Computed values

NaPu(HF2)2F2 (space group P21/c)
functional: r²SCAN+U
Pu-site μ_spin magnitude (incl. SOC): 4.29 μ_B

ordered Ni7Ga0.5Al0.5 (space group P4/mmm)
functional: DFT (r2SCAN)
minimum Ni–Ni interatomic distance: 2.45 Å
shortest Ni–Al bond length: 2.48 Å
shortest Ni–Ga bond length: 2.48 Å

A15 W
functional: DFT (r2SCAN)
imaginary part of the interband dielectric function at 3 eV: 24
imaginary part of the interband dielectric function at 5 eV: 14

BaSrCaMgSi2O8 (space group P3m1)
functional: DFT (r2SCAN)
principal EFG component V_zz at the Mg site: -0.152 ×10²¹ V/m²
EFG asymmetry parameter η at the Mg site: 0.00
abs(C_Q) for Mg: 0.729 MHz
highest nuclear quadrupole resonance frequency of magnesium: 0.219 MHz

Mg5Pd2 (space group P63/mmc)
functional: DFT (r2SCAN)
imaginary part of the interband dielectric function at 3 eV: 6.1
imaginary part of the interband dielectric function at 5 eV: 2.7

BaTiGe2O7 (space group C2)
functional: DFT (r2SCAN)
principal EFG component V_zz at the Ba site: -18.0 ×10²¹ V/m²
EFG asymmetry parameter η at the Ba site: 0.59
abs(C_Q) for Ba: 103 MHz
highest nuclear quadrupole resonance frequency of barium: 54.3 MHz
principal EFG component V_zz at the Ti site: -6.69 ×10²¹ V/m²
EFG asymmetry parameter η at the Ti site: 0.26

KSr2AtO6 (space group R-3)
functional: DFT (r2SCAN)
per-atom electron population of the occupied K(3p) states: 6.0
centre of gravity of the occupied K 3p states with respect to the top of the valence band: -11.04 eV
per-atom electron population of the occupied At(6p) states: 1.5
centre of gravity of the occupied At 6p states with respect to the top of the valence band: -4.82 eV
per-atom electron population of the occupied O(2p) states: 5.1
centre of gravity of the occupied O 2p states with respect to the top of the valence band: -1.47 eV

Fe4CoGa (space group P4/mmm)
functional: DFT (r2SCAN)
real part of the dielectric function at 633 nm: -2.0
imaginary dielectric function ε_2(633 nm): 19